Simulation summary

1. dehydrated amorphous SiO2 with strained, exposed Si sites and 1.4 free OH/nm², C atom (bonded to 3 H and S) of intact adsorbed MeSO3H, coverage 0.69 per nm²: r²SCAN+rVV10 (remark: one small patch, and a learned potential made the glass; the surface is metastable, as it has a lower form; at best metastable, as a reacted form is lower) bond length C-H 1.09 Å, bond length C-S 1.76 Å, height above the adsorbate-free surface's top heavy atom 0.4 Å